{"compound": "RuRh2CoAl4", "space_group": "#12", "method": "SG4", "calculated band gap [eV]": 0.0}
{"compound": "VCr8", "space_group": "#139", "method": "HSE", "calculated band gap [eV]": 0.0}
{"compound": "Pd8AuSn2", "space_group": "C2/m", "system": "(100) surface, 13.3 Å film", "method": "HSE", "calculated band gap [eV]": 0.0}
{"compound": "ordered AuRhGeSe2.5S1.5", "space_group": "#8", "method": "r²SCAN", "calculated band gap [eV]": 0.3}
{"compound": "AgIn2PSe2", "space_group": "#119", "system": "(100)-oriented surface, 8.4-Å-thick slab", "method": "HSE", "calculated band gap [eV]": 0.6}
{"compound": "Au2GeSb", "space_group": "#166", "system": "(11-20)-oriented surface, 4.0-Å-thick slab", "method": "r²SCAN", "calculated band gap [eV]": 0.0}
{"compound": "BaPb4Se5", "space_group": "#71", "method": "HSE", "calculated band gap [eV]": 1.5}
{"compound": "ordered Rb1.5Na0.5AuSb", "space_group": "#6", "method": "HSE12s", "calculated band gap [eV]": 1.2}